Computed values

HSE06-D3//r2SCAN+rVV10 gives (3-aminopropyl)triethoxysilane adsorbed on dried amorphous SiO2, with strained, exposed Si and 1.4 free OH per nm² (coverage 0.69 per nm², intact) (remark: the same calculation in r2SCAN+rVV10 missed its lab check; one small patch, and a learned potential made the glass; the surface is metastable, as it has a lower form) an adsorption energy (negative if bound) of -2.74 eV.